DFT results

r2SCAN run on rock-salt TiN [Fm-3m] finished: difference in %R between polarizations (λ = 633 nm) = 0 points
r2SCAN+rVV10 run on Cd2GeAs4 [Pnma, No. 62] finished: G = 22 GPa, tensile modulus = 59 GPa
r2SCAN+U run on Cu2HgO2 [P4_12_12, No. 92] finished: volume per atom = 14 A^3/atom
r2SCAN+rVV10, from the Fermi surface run on niobium disulfide (NbS2) [C2/m, No. 12] finished: average plasma frequency = 2.33 eV